First-principles data

We ran HSE06 on a Bi-for-Cd substitution in Cd1 Cr1 F6 (space group R-3, #148) (1 in 4) (remark: doubtful) and found that its theoretical widest gap near the Fermi level is 1.683 eV. When a (100)-oriented surface of I4 In2 Sr1 (space group C2/m, #12) (18.2 Å film) is calculated with r²SCAN, the electron affinity is 3.11 eV. When a (010)-oriented surface of Pb1 S2 Sn1 (space group C2/m, #12) (16.4 Å film) is calculated with PBEsol (remark: doubtful: the cells may differ in a second way, such as a distortion that only some of them made, so their differences needn't come from the stated change), the ionization energy is 4.28 eV. When a Pd-for-Ta substitution (site 1 of 3) in 4H(a)-TaSe2 (1 in 16) is calculated with r2SCAN+D3(BJ) (remark: doubtful: the cells may differ in a second way, such as a distortion that only some of them made, so their differences needn't come from the stated change), the lattice constant a is 3.446 Å, the lattice constant c is 25.78 Å and the change in volume per atom is 0.273 %. When the neutral Sc vacancy (site 2 of 3) in As6 Sc5 Ti1 (space group C2/m, #12) (36-atom cell) is calculated with LDA, the density of states within about 0.4 eV of the Fermi level is 0.273 states/eV per atom. When Sc4Pt2CuZn (space group C2/m) is calculated with HSE06, the density of states within about 0.4 eV of the Fermi level is 0.468 states/eV per atom. When a neutral Se-on-Te antisite defect in Se2 Te1 Zn3 (space group P3m1, #156) (24-atom cell, from the pure elements) is calculated with LDA (remark: doubtful: it includes the strain energy of another functional's geometry), the defect formation energy is -0.39 eV. We ran PBEsol on a (10-10)-oriented surface of Rh3 Sn1 (space group P63/mmc, #194) (4.8 Å film) and found that its work function is 4.69 eV. When Ca1 Ga2 Sn1 (space group Pnma, #62) is calculated with PBEsol (remark: without LO-TO splitting), the top optical phonon is 231 cm-1. We ran HSE06@PBE on a (11-20)-oriented surface of wurtzite GaP (3.8 Å film) and found that its electron affinity is 3.52 eV. In the lab, GaP (cubic, F-43m) shows an electron affinity of 4 eV. When an Ag-for-Mg substitution (site 2 of 3) in Cu4 Mg5 Rh1 (space group P4/mmm, #123) (1 in 20) is calculated with optB86b-vdW (remark: doubtful: it includes the strain energy of another functional's geometry), the substitution energy is 0.28 eV. When Ta5Nb3Si6 (space group Amm2) is calculated with SevenNet-l3i5 (machine-learned potential), the energy of formation is -0.37 eV/atom. When an In-for-Ga substitution in Co3 Ga2 La1 (space group P6/mmm, #191) (1 in 12) is calculated with r2SCAN+rVV10 (remark: doubtful: it includes the strain energy of another functional's geometry), the substitution energy is 0.87 eV. We ran r2SCAN+D4+SOC on the (100) surface of RbKS (space group Pnma) (12.2 Å film) and found that its theoretical smallest direct gap is 2.066 eV. We ran PBEsol on Cr2 Pd9 Sb1 (space group P4/mmm, #123) and found that its density of states within about 0.4 eV of the Fermi level is 0.968 states/eV per atom, its spin polarisation near the Fermi level is 48.58 % and its largest spin moment on one atom is 2.917 μB. When Cu2 Ge1 Se3 (space group Cmc21, #36) is calculated with HSEsol, the mean electron mass is 0.10 m_e.